Simulation summary

| Compound | Case | Theory | Remark | Result |
|---|---|---|---|---|
| a free-standing (111) film of 5 cation layers cut from monoclinic (P21/c) ZrO2 | with 3 H2O taken up on each face per 49 Å² cell | r2SCAN+rVV10 | not checked against measurements | spacing between cation layers 1 and 2 (counted from the surface, mean of both faces) 2.851 Å; spacing between cation layers 2 and 3 (counted from the surface, mean of both faces) 2.846 Å |
| a free-standing (011) film of 12 cation layers cut from polar orthorhombic (Pca21) HfO2 | polar axis c, 1×2 cell, with 1 × (O²⁻ added on the positive face and O²⁻ taken off on the negative face) per 74 Å² cell | r2SCAN+rVV10 | not checked against measurements | spacing between cation layers 1 and 2 (counted from the polarization's positive face) 1.479 Å; spacing between cation layers 2 and 3 (counted from the polarization's positive face) 1.867 Å; spacing between cation layers 3 and 4 (counted from the polarization's positive face) 1.737 Å; spacing between cation layers 4 and 5 (counted from the polarization's positive face) 1.787 Å; spacing between cation layers 5 and 6 (counted from the polarization's positive face) 1.764 Å; spacing between cation layers 6 and 7 (counted from the polarization's positive face) 1.783 Å |
| unsupported (011) nanosheet comprising 8 cationic layers of m-Hf$_{0.5}$Zr$_{0.5}$O$_{2}$ (P21/c) | Hf and Zr in alternate planes, with 1 H2O taken up on each face per 38 Å² cell | r2SCAN+rVV10 | not checked against measurements | spacing between cation layers 1 and 2 (counted from the surface, mean of both faces) 1.413 Å; spacing between cation layers 2 and 3 (counted from the surface, mean of both faces) 2.204 Å; spacing between cation layers 3 and 4 (counted from the surface, mean of both faces) 1.517 Å; spacing between cation layers 4 and 5 (counted from the surface, mean of both faces) 2.163 Å |